DFT results

r²SCAN+rVV10 run on interface between Pt(111) and Ta-terminated Ta2N(10−11) (ε-Fe2N type) finished: spacing = 1.63 Å